Simulation summary

DFT-LDA gives Bi<sub>3</sub>SbS<sub>4</sub>Br<sub>4</sub> (P1) (remark: doubtful: it includes the strain energy of another functional's geometry) an enthalpy of mixing ΔH<sub>mix</sub> from the C2/m end members SbSBr and BiSBr of -2.077 meV per atom.